Simulation summary

compound, symmetry, case, functional, remark, result
YGe, "Pnma, #62", "(100) surface, film thickness 3.9 Å", LDA, doubtful: it includes the strain energy of another functional's geometry, surface energy per unit area 1.8 J m⁻²
Ta3Nb4CN6, I4mm, "Sb substituting for Nb (site 3 of 4), 12.5% Sb", MS-PBEl, -, DOS near E_F (about ±0.4 eV) 0.406 states/eV per atom
Ba4Si2Te7S, "Pm, #6", -, r²SCAN, -, electron effective mass 0.52 m₀
CuZrGe, "P4/nmm, #129", "Pt-on-Cu substitution, substituted fraction x = 1/8", PBEsol, -, DOS near E_F (about ±0.4 eV) 0.403 states/eV per atom